At the DFT-HSE06 level, Cs3VO4 [Pnma, #62] shows a net magnetic moment μ of 0.00 μ_B/atom.